First-principles data

With r²SCAN+rVV10, we obtain for the band of the wag of CH2 bonded to C and N (the higher in wavenumber of 2 such; one mode per cell) at the reacting site after the step O-H* + SiMe3(NEt2) → O-SiMe2(NEt2)* + CH4 on α-cristobalite SiO₂(101) slab bearing 4.9 single silanols (≡Si-OH) per square nanometer of surface (lateral cell size 1.6 nm²) (remark: such values missed their lab check in r2SCAN+rVV10; the product may have lower forms) a harmonic frequency of 1413 cm⁻¹.